Q: What does r2SCAN meta-GGA give for Pt2PdSn [P4/mmm]?
A: The single-crystal elastic constant C11 is 280 GPa, the single-crystal elastic constant C12 is 163 GPa, the single-crystal elastic constant C13 is 166 GPa, the single-crystal elastic constant C33 is 283 GPa, the single-crystal elastic constant C44 is 79.1 GPa and the single-crystal elastic constant C66 is 89.2 GPa.